First-principles data

Crystal  Space group  Theory  Remark  Formation energy referenced to the I-42m phases of CdHg₃Se₄ and CdHg₃Te₄ [meV per atom]
CdHg₃SeTe₃  Cm  DFT-HSE06  doubtful: it includes the strain energy of another functional's geometry  6.412